First-principles data

PBEsol on HSE06 geometries gives Ga replacing Sn in rutile tin dioxide (charge 0, spin 1/2, about C2v symmetry, nucleus: Sn with 6 O at 2.02 to 2.19 Å, 2.19 Å from the atom with the most spin, mean of 2 alike) (remark: the isotropic part lacks core polarization) an isotropic ¹¹⁹Sn hyperfine coupling a of 143 MHz and an axial ¹¹⁹Sn hyperfine coupling b (A∥ = a + 2b) of 3.97 MHz.